{"compound": "film of fcc Ni(111) on tetragonal LaCuOSe(101)", "method": "r2SCAN+rVV10 with HSE06 band edges", "remark": "this method failed a lab check: a barrier's change between two metals on one substrate", "n-type barrier height [eV]": 1.48, "p-type barrier height [eV]": 1.15}
{"compound": "film of CsCl-type NdHg(110) on hexagonal ZnO(11-20)", "method": "r2SCAN+rVV10 with HSE06 band edges", "remark": "this method failed a lab check: a barrier's change between two metals on one substrate; 4f levels left out", "n-type barrier height [eV]": -0.30, "p-type barrier height [eV]": 2.82}
{"compound": "TiGa₃ on top of β-Ga₂O₃(001)", "method": "r2SCAN with HSE06 band edges", "remark": "this method failed its lab check", "n-type barrier height [eV]": 0.08, "p-type barrier height [eV]": 4.10}
{"compound": "Cr on top of InAlAs₂(110)", "method": "r2SCAN with HSE06 band edges", "remark": "this method failed a lab check: a barrier's change between two contacts on one III–V crystal; this method failed a lab check: a barrier's change between two nitrides or other such compounds on Si or Ge", "n-type barrier height [eV]": 0.22, "p-type barrier height [eV]": 1.14}
{"compound": "Nb5Si3 on Si(111), with segregated Ir", "method": "r2SCAN with HSE06 band edges", "remark": "this method failed its lab check", "n-type barrier height [eV]": 0.51, "p-type barrier height [eV]": 0.61}
{"compound": "Pd2Si on AlGaN2(10-10)", "method": "r2SCAN with HSE06 band edges", "remark": "this method failed its lab check", "n-type barrier height [eV]": 1.89, "p-type barrier height [eV]": 2.30}
{"compound": "HfIr₃ on top of AlN(10-10)", "method": "r2SCAN with HSE06 band edges", "remark": "this method failed its lab check", "n-type barrier height [eV]": 3.05, "p-type barrier height [eV]": 2.56}
{"compound": "Fe on top of InP(110)", "experiment": "Fe on InP: Schottky barrier for electrons = 0.55 eV ((110) face, 300 K, n-type, chemically etched surface, I-V)", "method": "r2SCAN with HSE06 band edges", "remark": "this method failed a lab check: a barrier's change between two contacts on one III–V crystal; this method failed a lab check: a barrier's change between two nitrides or other such compounds on Si or Ge", "n-type barrier height [eV]": 0.29, "p-type barrier height [eV]": 1.04}
{"compound": "a-Ti₀.₆Hf₀.₄O₂ on a GaSb substrate", "method": "r2SCAN with hybrid band edges", "remark": "a learned potential made the glass; this method failed its lab check", "electron injection barrier [eV]": 0.994, "hole injection barrier [eV]": 3.404}
{"compound": "Ho on 3C-SiC(110)", "method": "r2SCAN with HSE06 band edges", "remark": "this method failed its lab check; 4f levels left out", "n-type barrier height [eV]": 0.73, "p-type barrier height [eV]": 1.49}
{"compound": "amorphous Y0.7Zr0.3O1.65 on 4H-SiC", "method": "r2SCAN with hybrid band edges", "remark": "a learned potential made the glass; this method failed a lab check: barrier for electrons", "electron injection barrier [eV]": 0.376}
{"compound": "CuAu(101) in contact with La₂SiO₅(−101)", "method": "r2SCAN+rVV10 with HSE06 band edges", "n-type barrier height [eV]": 3.30}
{"compound": "Ba on diamond(001)", "method": "r2SCAN with HSE06 band edges", "remark": "this method failed its lab check", "n-type barrier height [eV]": 4.16, "p-type barrier height [eV]": 1.14}
{"compound": "film of cubic LaS(100) on rhombohedral KErTe₂(10-14)", "method": "r2SCAN+rVV10 with HSE06 band edges", "remark": "this method failed a lab check: a barrier's change between two metals on one substrate; 4f levels left out", "n-type barrier height [eV]": 0.14, "p-type barrier height [eV]": 1.50}
{"compound": "film of cubic CoSi(100) on cubic Tl₂PtCl₆(100)", "method": "r2SCAN+rVV10 with HSE06 band edges", "remark": "this method failed a lab check: a barrier's change between two metals on one substrate", "n-type barrier height [eV]": 0.62, "p-type barrier height [eV]": 1.94}
{"compound": "film of rutile IrO₂(110) on thortveitite-type In₂Si₂O₇(010)", "method": "r2SCAN+rVV10 with HSE06 band edges", "remark": "this method failed a lab check: a barrier's change between two metals on one substrate", "n-type barrier height [eV]": 2.55, "p-type barrier height [eV]": 2.23}
{"compound": "Pm-3m NbIr3(110) on P-4m2 Si3Ge(112) [diamond structure (110)]", "method": "r2SCAN+rVV10 with HSE06 band edges", "remark": "this method failed a lab check: a barrier's change between two metals on one substrate", "n-type barrier height [eV]": 0.68, "p-type barrier height [eV]": 0.14}
{"compound": "HfRh on top of 3C-SiC(110)", "method": "r2SCAN with HSE06 band edges", "remark": "this method failed its lab check", "n-type barrier height [eV]": 1.28, "p-type barrier height [eV]": 0.94}
{"compound": "Nb₃Ga₂ on top of InAlAs₂(001)", "method": "r2SCAN with HSE06 band edges", "remark": "this method failed its lab check", "n-type barrier height [eV]": 0.72, "p-type barrier height [eV]": 0.64}
{"compound": "RhSn on diamond(111)", "method": "r2SCAN with HSE06 band edges", "remark": "this method failed its lab check", "n-type barrier height [eV]": 4.08, "p-type barrier height [eV]": 1.21}
{"compound": "Fd-3m LaRh2(110) on P63mc AlN(11-20)", "method": "r2SCAN+rVV10 with HSE06 band edges", "remark": "this method failed a lab check: a barrier's change between two metals on one substrate", "n-type barrier height [eV]": 2.85, "p-type barrier height [eV]": 2.79}
{"compound": "Fe₃N on top of β-Ga₂O₃(100)", "method": "r2SCAN with HSE06 band edges", "remark": "this method failed its lab check", "n-type barrier height [eV]": 0.27, "p-type barrier height [eV]": 3.92}
{"compound": "Zn substituting for Ga at the Au(001)/GaAs(001) interface", "system": "1.56 x 10^14 cm^-2", "method": "DFT-r2SCAN", "remark": "an idealized interface; this method failed its lab check on Si and Ge", "Schottky barrier height for electrons [eV]": 0.65, "p-type SBH [eV]": 0.31}
{"compound": "film of fcc Ni(110) on rhombohedral RbDyO₂(10-14)", "method": "r2SCAN+rVV10 with HSE06 band edges", "remark": "this method failed a lab check: a barrier's change between two metals on one substrate; 4f levels left out", "n-type barrier height [eV]": 1.78, "p-type barrier height [eV]": 3.26}